Relaxed structures from a DFT study of interstitial O near the interface of HfO2/SiO2 on Si0.5Ge0.5(001) strained to Si

They can include metastable forms and reference structures, such as a clean host or a free molecule. Learned potentials proposed many of the starting structures, and made any amorphous part.

A periodic cell (Ge80H8Hf66O261Si164, charge -1, net moment 1 μB), relaxed in HSE06:
579
Lattice="10.8885 10.8885 0 -10.8885 10.8885 0 1.0953 -0.3708 38.3968" pbc="T T T"
O -8.028 13.605 0.008
O 2.862 13.603 0.005
O -2.555 8.094 0.058
Si -1.418 9.25 0.147
O -2.557 18.983 0.06
Si -1.42 20.137 0.149
Si 1.977 7.04 0.245
Si -6.846 9.42 0.233
Si 4.043 9.42 0.234
Si -6.852 14.725 0.171
Si 4.037 14.723 0.169
Si 1.977 17.928 0.244
Si 1.609 1.713 0.276
Si 1.609 12.6 0.275
Si -1.772 3.592 0.448
Si -3.664 6.949 0.351
Si -3.406 12.673 0.444
Si 7.482 12.673 0.442
Si -3.665 17.837 0.354
Si -1.772 14.481 0.451
Si 0.214 8.091 1.444
Si 0.214 18.978 1.444
Ge -5.276 8.209 1.53
Ge 5.61 8.209 1.534
Si -8.046 10.959 1.503
Si 2.842 10.959 1.503
Si 3.023 5.464 1.577
Si -2.412 10.905 1.574
Si 8.475 10.906 1.574
Si -5.239 13.621 1.554
Si 5.649 13.618 1.551
Si 3.023 16.35 1.574
Ge 0.078 2.779 1.673
Si -2.571 5.389 1.685
Ge 0.08 13.666 1.672
Si -2.572 16.278 1.689
Si -1.116 6.769 2.931
Ge -9.342 9.496 2.887
Ge 1.547 9.497 2.887
Ge -3.869 9.578 2.95
Si -6.629 12.249 2.911
Si 4.26 12.249 2.911
Si -1.116 17.659 2.933
Ge 1.552 4.176 2.981
Ge -6.568 6.819 3.015
Ge 4.319 6.821 3.022
Ge 7.018 9.579 2.952
Ge 1.554 15.063 2.981
Ge -1.134 1.299 3.102
Ge -3.957 4.071 3.064
Ge -1.131 12.186 3.103
Ge -3.957 14.962 3.07
Si -2.493 8.143 4.296
Si -5.298 10.897 4.343
Si 5.587 10.897 4.346
Si -7.967 13.611 4.306
Si 2.922 13.61 4.308
Si -2.494 19.033 4.297
Si -2.527 2.717 4.415
Si 0.171 5.473 4.408
Si -7.959 8.2 4.353
Si 2.927 8.205 4.359
Ge -10.627 10.821 4.447
Ge 0.264 10.82 4.449
Si -2.524 13.604 4.415
Si 0.172 16.359 4.407
Ge -5.255 5.467 4.488
Ge 5.634 5.47 4.495
Si -1.165 4.08 5.783
Ge 4.195 4.074 5.797
Ge -3.819 6.847 5.819
Ge 1.576 6.824 5.757
Ge 7.071 6.853 5.825
Si -6.609 9.531 5.761
Ge -1.203 9.484 5.786
Si 4.278 9.536 5.771
Ge 9.682 9.488 5.786
Ge -3.899 12.223 5.758
Ge 6.985 12.227 5.759
Ge -9.271 12.274 5.803
Ge 1.62 12.274 5.806
Si -1.161 14.967 5.784
Ge 4.196 14.965 5.796
Ge 1.581 17.708 5.755
Si 0.172 2.719 7.177
Si -2.489 5.427 7.197
Si 2.907 5.484 7.196
Ge 0.197 8.148 7.214
Si -5.267 8.18 7.177
Si 5.621 8.185 7.185
Si -7.927 10.879 7.182
Si -2.523 10.891 7.173
Si 2.962 10.886 7.198
Si 8.36 10.896 7.172
Ge -5.261 13.609 7.178
Si 0.175 13.604 7.181
Ge 5.623 13.611 7.183
Si -2.484 16.315 7.195
Si 2.907 16.366 7.2
Ge 0.199 19.035 7.203
Si -1.185 1.355 8.558
Ge -3.885 4.096 8.604
Ge 1.559 4.091 8.564
Si -6.612 6.811 8.57
Ge -1.185 6.79 8.64
Si 4.283 6.803 8.572
Ge -9.313 9.544 8.599
Ge -3.854 9.51 8.572
Ge 1.579 9.542 8.611
Ge 7.027 9.528 8.579
Ge -6.609 12.24 8.612
Si -1.18 12.237 8.56
Ge 4.274 12.26 8.632
Ge -3.879 14.981 8.599
Ge 1.562 14.973 8.574
Ge -1.175 17.68 8.632
Si 2.955 2.778 9.966
Ge 0.205 5.428 10.05
Si 5.609 5.448 9.98
Si -7.938 8.161 9.978
Si -2.511 8.188 10.036
Si 2.968 8.159 9.98
Si 8.373 8.187 10.014
Ge -5.195 10.886 10.016
Si 0.126 10.864 9.965
Ge 5.684 10.903 10.035
Si 11.012 10.868 9.953
Si -2.53 13.567 9.968
Si 8.357 13.574 9.975
Si 2.942 13.668 10.007
Ge 0.2 16.308 10.049
Si 5.599 16.345 9.978
Ge 1.56 1.356 11.227
Ge 1.559 12.219 11.267
Ge -1.247 4.062 11.407
Si 4.33 4.058 11.397
Ge -3.907 6.8 11.374
Ge 1.601 6.842 11.425
Ge 7.007 6.794 11.363
Ge -6.58 9.509 11.401
Si -1.171 9.527 11.448
Ge 4.314 9.51 11.416
Si 9.694 9.539 11.423
Ge -1.262 14.955 11.401
Si 4.296 15.015 11.422
Ge 1.585 17.733 11.426
Ge -3.838 12.244 11.478
Ge 7.047 12.267 11.499
Si -7.952 10.97 12.646
Ge 0.176 2.627 12.701
Si 2.914 10.916 12.699
Ge 0.149 13.512 12.696
Si 2.992 5.44 12.752
Si -2.571 5.473 12.807
Si 0.224 8.21 12.833
Si 5.625 13.657 12.839
Si -2.623 16.313 12.819
Si 2.969 16.39 12.819
Si 0.148 19.066 12.8
Ge -5.207 8.162 12.897
Ge 5.713 8.163 12.884
Si -2.52 10.828 12.907
Si 8.355 10.819 12.912
Si -5.206 13.637 12.851
Ge 1.571 4.065 14.009
Ge -9.271 9.591 14.022
Ge 1.521 14.971 14.004
Si -1.178 6.831 14.143
Si -6.615 12.22 14.12
Si 4.236 12.255 14.105
Si -1.251 17.709 14.139
Ge 4.195 6.856 14.228
Ge 1.733 9.492 14.176
Ge -1.148 12.185 14.266
Ge 9.764 12.161 14.253
Ge 6.974 15.011 14.282
Ge -4.072 15.142 14.33
Ge 4.212 17.764 14.365
Ge -3.845 9.514 14.454
Ge 7.026 9.537 14.473
Si 0.014 5.222 15.322
Si -0.046 16.117 15.316
Si 2.671 2.51 15.369
Si 2.625 13.413 15.35
Si -2.29 13.931 15.43
Si 0.578 0.186 15.512
Si -2.18 2.981 15.468
Si -7.608 8.795 15.508
Si -5.821 10.45 15.475
Si 5.12 10.61 15.501
Si 0.566 11.063 15.521
Si -5.031 5.764 15.635
Si -2.624 7.824 15.754
Si 8.244 7.835 15.79
O 1.601 1.393 15.899
O -1.069 4.11 15.919
Si 3.624 8.76 15.904
O 1.581 12.285 15.9
O -1.127 15.01 15.906
O -3.819 6.764 16.063
Si 5.456 6.609 16.188
O 7.077 6.764 16.179
H 0.753 5.859 16.433
H 0.706 16.753 16.42
O 3.091 3.297 16.732
O 3.083 14.196 16.704
O 4.829 7.988 16.811
H 5.513 11.18 16.823
O 8.156 13.136 16.817
O -2.79 13.156 16.788
H -5.574 10.915 16.871
O 0.367 21.167 16.933
O -8.352 8.687 16.999
O 0.27 10.355 16.975
O 2.457 8.818 17.079
O 5.165 16.281 17.058
O 5.066 5.413 17.178
O -1.956 8.058 17.247
O -1.892 18.982 17.242
Si 1.242 9.449 17.921
Si 1.334 20.247 17.871
Si 2.601 14.273 18.243
Si 2.597 3.347 18.268
O -0.816 5.924 18.335
Si -3.033 13.617 18.309
Si 7.879 13.617 18.329
O -4.43 14.427 18.325
O 6.478 14.422 18.299
O -0.832 16.802 18.334
O 1.084 3.97 18.385
O 1.08 14.873 18.365
Si 5.291 4.622 18.535
Si -1.09 7.51 18.511
Si 5.322 15.533 18.465
Si -1.051 18.394 18.503
O 0.395 19.114 18.539
O 0.319 8.285 18.563
O -1.645 3.489 18.805
O -1.655 14.361 18.786
O -8.239 12.741 18.855
O 2.682 12.799 18.879
O 3.824 15.105 18.94
Si -0.374 15.369 18.948
O 3.813 4.135 19.021
Si -0.359 4.495 18.962
O -8.887 10.216 19.07
O 1.883 10.301 19.136
O -3.378 12.367 19.256
O 7.531 12.373 19.273
O -4.953 5.58 19.639
O 5.914 5.564 19.696
O -1.872 7.748 19.949
Si -8.81 11.63 19.852
Si 2.066 11.715 19.884
O -1.827 18.656 19.941
O 0.574 1.248 20.222
O -4.178 10.08 20.305
O 6.687 10.09 20.304
O 0.592 12.286 20.276
O -0.145 4.716 20.539
O -0.156 15.584 20.528
Si -3.319 11.448 20.564
Si 7.553 11.447 20.578
O 9.137 11.141 20.817
O -1.724 11.177 20.782
Si -4.494 5.194 21.142
O -7.938 11.508 21.201
O 2.958 11.544 21.214
Si -4.493 16.07 21.186
Si -0.479 1.03 21.396
O -3.049 4.546 21.421
Si -0.48 11.964 21.409
Si -1.669 7.992 21.541
O -3.045 15.43 21.454
Si -1.663 18.888 21.538
Hf -4.86 8.806 21.62
Hf 6.021 8.799 21.609
O -4.496 6.667 21.843
O -5.584 15.035 21.826
O 5.295 15.057 21.785
O 6.39 6.661 21.873
O -0.508 8.95 21.934
O -0.506 19.843 21.95
O 3.284 5.774 22.015
O -3.793 12.112 21.953
O 7.072 12.129 21.953
O 3.278 16.671 22.008
Hf -1.152 4.471 22.147
O -0.83 2.419 22.235
O 4.181 8.247 22.236
O -6.706 8.25 22.225
Hf -1.142 15.377 22.153
O -0.85 13.325 22.279
O -1.546 6.581 22.394
O -3.011 8.561 22.369
O 7.874 8.564 22.352
O -1.547 17.478 22.392
O 2.855 3.172 22.527
O 1.584 7.718 22.485
O 2.859 14.07 22.532
Si 3.906 15.28 22.541
O 1.586 18.612 22.485
Si 3.904 4.381 22.552
O 0.185 0.289 22.677
Si 3.043 7.203 22.711
O 0.171 11.185 22.674
Si 3.045 18.099 22.708
O -5.439 10.269 22.901
O 5.462 10.257 22.902
Hf -7.74 11.944 23.112
Hf 3.148 11.951 23.127
O 0.407 4.819 23.482
Hf 0.72 9.253 23.452
O 0.416 15.726 23.486
Hf 0.723 20.137 23.463
O -8.269 9.976 23.616
O 2.617 9.978 23.611
Hf -3.285 6.645 23.651
Hf -3.282 17.538 23.662
Hf -4.288 11.757 23.843
Hf 6.6 11.755 23.844
O -5.98 12.839 23.902
O 4.913 12.843 23.907
O 1.602 1.832 24.069
O 1.595 12.73 24.068
O 3.857 4.615 24.204
O -4.396 5.023 24.162
O 3.863 15.514 24.194
O -4.393 15.914 24.171
Hf -0.432 1.556 24.287
O -2.013 4.88 24.278
Hf -0.437 12.449 24.299
O -2.468 12.882 24.348
O 8.425 12.885 24.33
O -2.009 15.775 24.289
O 3.373 7.224 24.383
O -4.98 7.622 24.383
O 5.909 7.622 24.399
Hf 4.474 9.204 24.446
O 3.374 18.119 24.381
Hf 1.857 3.844 24.515
Hf -6.415 9.21 24.451
Hf 1.863 14.74 24.514
O 0.597 7.845 24.987
O 0.6 18.732 24.996
Hf -0.442 6.05 25.056
O -2.138 7.454 25.111
O -0.226 10.619 25.067
O 10.658 10.623 25.069
Hf -0.439 16.937 25.07
O -2.132 18.348 25.121
O -4.643 10.174 25.217
O 6.237 10.176 25.224
Hf 5.068 5.935 25.332
Hf 7.523 14.511 25.345
Hf 5.07 16.826 25.326
O -7.154 11.237 25.4
O 3.728 11.244 25.396
Hf -3.366 14.512 25.352
O 0.132 3.08 25.596
O 0.133 13.981 25.598
O 1.395 5.502 25.789
O 1.4 16.391 25.799
O -4.3 12.582 25.858
O 6.598 12.582 25.856
Hf -6.331 13.093 26.036
Hf 4.563 13.094 26.04
O 2.732 3.019 26.231
O 2.738 13.91 26.227
Hf 2.179 7.334 26.338
O 3.731 8.793 26.35
O -5.28 14.911 26.276
O 5.611 14.913 26.269
Hf 2.184 18.223 26.342
O -7.152 8.792 26.355
O -4.164 6.282 26.664
O 6.725 6.28 26.671
O 3.776 6.045 26.844
O -2.257 9.778 26.85
O 3.782 16.932 26.843
O -1.078 6.012 26.934
O 8.631 9.779 26.855
O -1.08 16.897 26.946
Hf -2.562 7.593 27.11
Hf 8.325 7.594 27.118
Hf -0.338 10.436 27.118
Hf 10.552 10.436 27.121
Hf -4.04 10.658 27.078
Hf 6.847 10.658 27.081
O 1.48 0.782 27.187
O -2.876 3.766 27.241
O 1.305 9.133 27.202
Hf -7.843 10.485 27.241
Hf 3.044 10.485 27.235
O 1.478 11.674 27.186
O -2.878 14.653 27.247
O 1.307 20.02 27.206
O -0.935 1.464 27.375
O -0.937 12.354 27.366
Hf 0.962 2.72 27.493
Hf 0.962 13.612 27.491
O -6.173 11.801 27.679
O 4.719 11.796 27.676
O -4.362 8.838 27.887
O 6.528 8.836 27.89
Hf -4.351 4.928 28.228
Hf -4.353 15.816 28.235
O -0.888 7.948 28.349
O 1.964 6.914 28.397
O 1.973 17.805 28.401
O -0.889 18.835 28.356
O -0.478 3.924 28.531
O -3.602 12.037 28.51
O 7.286 12.04 28.511
O -0.478 14.81 28.535
O 2.266 14.688 28.65
O 2.264 3.8 28.65
Hf -1.99 13.393 28.709
Hf 8.898 13.397 28.708
Hf 3.402 5.483 28.823
O -5.957 14.581 28.809
O 4.934 14.577 28.8
Hf 3.405 16.37 28.822
O -2.836 6.184 28.876
O -2.839 17.072 28.885
Hf -0.905 5.869 29.073
Hf -0.908 16.754 29.081
O -5.643 6.406 29.177
O 5.242 6.408 29.178
O -8.091 9.729 29.204
O 2.798 9.728 29.2
O -0.241 10.339 29.199
O 10.65 10.338 29.201
Hf 0.857 8.52 29.305
Hf 0.858 19.407 29.308
Hf -5.266 12.779 29.532
Hf 5.623 12.78 29.532
O 0.951 1.878 29.686
Hf -5.091 8.344 29.717
Hf 5.796 8.344 29.719
O 0.95 12.766 29.685
O -3.563 14.359 29.741
O 7.324 14.363 29.739
O -5.454 10.495 29.979
O 5.433 10.495 29.979
O -7.131 12.404 30.226
O 3.757 12.405 30.223
O 0.202 6.945 30.439
O 0.205 17.83 30.441
Hf 2.387 2.981 30.528
Hf 2.386 13.868 30.528
O -1.592 12.765 30.596
O 9.297 12.767 30.595
O 2.922 5.116 30.706
O -3.48 8.222 30.7
O 7.407 8.222 30.701
O 2.927 16.002 30.705
Hf 3.637 10.375 30.848
Hf -7.249 10.375 30.851
Hf 0.033 11.382 30.91
Hf 10.922 11.382 30.911
O -1.318 4.653 31.083
O -1.319 15.541 31.086
O -6.446 8.489 31.22
O 4.44 8.49 31.221
O 0.929 9.364 31.212
O 0.928 20.251 31.215
O -5.006 13.389 31.574
O 5.882 13.391 31.572
Hf -2.931 14.132 31.729
Hf 7.959 14.133 31.728
O 1.975 0.849 31.927
O 1.976 11.739 31.925
O 1.095 3.69 31.987
O 1.094 14.58 31.986
Si -0.275 4.495 32.294
Si -3.144 8.411 32.266
Si 7.744 8.411 32.267
Si -0.275 15.384 32.297
O 3.54 3.393 32.387
O -3.782 4.926 32.416
O 3.538 14.28 32.388
O -3.783 15.813 32.417
O -1.686 7.849 32.522
Hf 0.303 7.868 32.471
O -1.686 18.737 32.522
Hf 0.303 18.756 32.473
O 2.428 7.218 32.587
O -3.391 9.955 32.646
O 7.497 9.955 32.646
O -0.979 10.989 32.602
O 9.908 10.99 32.602
O 2.429 18.106 32.586
Hf 2.545 5.192 32.785
Si -6.031 13.492 32.842
Si 4.857 13.492 32.841
Hf 2.546 16.08 32.784
O 0.383 5.813 32.94
O 0.383 16.701 32.942
O -7.642 9.843 33.022
O 3.245 9.844 33.021
O -3.046 12.595 32.958
O 7.841 12.596 32.955
O -4.349 7.593 33.081
O 6.54 7.593 33.083
O -6.61 12.011 33.203
O 4.28 12.011 33.202
O 4.766 5.958 33.271
Hf -6.798 7.956 33.285
Hf 4.089 7.957 33.286
Si -2.447 11.138 33.252
Si 8.441 11.139 33.251
Si -8.116 11.364 33.316
Si 2.773 11.365 33.314
O 4.766 16.846 33.27
O -1.077 3.576 33.398
Si -4.475 5.944 33.422
Si 6.413 5.944 33.424
O -1.076 14.464 33.4
O -5.435 14.201 34.181
O 5.454 14.201 34.18
O 0.323 8.713 34.264
O 0.322 19.602 34.265
O 1.947 0.777 34.629
O 1.947 11.667 34.627
O 2.476 5.21 34.742
O 2.477 16.098 34.741
O -3.669 5.847 34.834
O -3.669 16.736 34.836
O -2.595 10.954 34.872
O 8.293 10.955 34.871
Si -0.869 3.423 35.06
O 3.454 7.621 35.141
Si -0.869 14.312 35.062
O 3.454 18.509 35.14
O 0.652 2.869 35.411
O 0.652 13.757 35.413
O -1.219 4.904 35.585
O -1.594 7.454 35.578
O -2.066 13.386 35.583
O 8.822 13.387 35.582
O -1.22 15.792 35.587
O -1.595 18.341 35.579
O 3.512 2.524 35.656
Si -0.102 8.132 35.699
O 3.512 13.412 35.655
Si -5.752 13.673 35.709
Si 5.136 13.673 35.707
Si -0.102 19.02 35.7
Si 1.986 1.937 35.771
Si -2.365 6.048 35.795
Si 2.48 6.458 35.764
O -4.664 12.45 35.826
O 6.225 12.45 35.825
Si 1.986 12.825 35.77
Si -2.366 16.936 35.797
Si 2.481 17.347 35.763
Si -3.053 12.126 35.883
Si 7.836 12.127 35.881
O 0.974 6.981 36.047
O 0.974 17.869 36.046
O -0.045 9.201 36.95
O -5.42 14.66 36.963
O 5.468 14.661 36.961
O -0.045 20.088 36.951
O 1.909 1.221 37.218
O 2.897 5.886 37.225
O 1.91 12.107 37.217
O 2.897 16.775 37.224
O -2.973 5.952 37.293
O -2.974 16.841 37.295
H -5.156 9.599 37.382
H 5.733 9.599 37.383
O -2.736 11.668 37.385
O 8.153 11.667 37.383
H -0.219 3.639 37.506
H -0.222 14.531 37.509
O -6.869 7.93 38.218
O 4.019 7.931 38.218
